First-principles data

RbClF6 (space group R-3, rhombohedral)
functional: mBEEF
theoretical band gap: 3.6 eV

La2PtSn2 (space group C2/m)
functional: rVV10
N(E) within ~0.2 eV of EF: 0.635 states/eV per atom

ZrZn2Ge2 (space group Cmcm, orthorhombic)
functional: r2SCAN+SOC
N(E) within ~0.2 eV of EF: 0.275 states/eV per atom

Co8Fe4SiGe3 (space group Pm-3m, cubic)
functional: PET-OMat-S (machine-learned potential)
V/N: 12 Å^3/atom